Simulation summary

free-standing defect-free H-phase WSe₂ monolayer with one In adatom, at 2% biaxial tensile strain, at its landing site / r2SCAN+rVV10 (remark: the spin state depends on the k-mesh) / Hirshfeld moment of In: 0.00 μB / net spin moment: 1 μB